According to r²SCAN+rVV10, a shorted capacitor of polar (Pca21) ZrO2 (001) between W(110) electrodes (8 cation planes thick, bcc W strained to fit the film, abrupt single-domain model, polarization counted from cubic fluorite, with 1/2 O added for each outermost cation at its top interface, polarized toward the top interface, at the interface that the polarization points toward) (remark: not checked against measurements; the film reconstructed here) has a number of contacts from film O to electrode W, normalized by interface area of 20.0 per nm², a shortest O(film)–W(electrode) distance of 2.04 Å, a mean interfacial bond length between film O and electrode W of 2.17 Å, a number of contacts from film Zr to electrode W, normalized by interface area of 26.3 per nm², a shortest Zr(film)–W(electrode) distance of 2.90 Å and a mean interfacial bond length between film Zr and electrode W of 3.31 Å.